First-principles data

With r2SCAN+rVV10, we obtain for a 5-layer stack of BN in Ab Ca Ab Ca Ac stacking (stacking sequence read from the bottom up, capital letters denote anions) (remark: not checked against measurements) a mean electrostatic potential at the atomic positions in layer 5 referenced to that in layer 4 (bottom layer counted first) of -27.0 mV and an interlayer charge transfer (electrons moving from layer 4 up to layer 5) of 0.14 ×10¹² cm⁻².